interstitial H near the interface of amorphous Al2O3 on amorphous SiO2, 3.6 Å into the amorphous SiO2 from interface 1, bonded to 1 O at charge +1, bonded to 1 Si at charge -1 | hybrid DFT (HSE06) (remark: one site in one model; this method missed its lab check) | a_iso (1H, atom with the most spin, q = 0) 1457.6 MHz